| Formula | Case | Theory | Hirshfeld charge on the Cu atom [e] | Hirshfeld charge on each hexafluoroacetylacetonato ligand [e] | Hirshfeld spin population on the Cu atom | Hirshfeld spin population on each hexafluoroacetylacetonato ligand |
|---|---|---|---|---|---|---|
| gaseous Cu(hfac)2 | name: bis(hexafluoroacetylacetonato)copper | ωB97X-D3(BJ) | 0.69 | -0.35 | 0.71 | 0.14 |